Calculated properties

When AgCd2CCl (space group P4/mmm, #123) is calculated with r²SCAN (remark: doubtful), the average electron effective mass is 0.20 m0.